Simulation summary

compound; case; method; remark; fragmentation energy, N → 3 + 2 atoms, both fragments adsorbed [eV]
Au_5 on clean Si(100)-p(2×2) with buckled dimers; lowest-energy isomer identified, without surface reaction; rev-vdW-DF2; "the same calculation in r2SCAN+rVV10 missed its lab check; rests on an intact structure that is metastable against reacting with the surface"; 0.55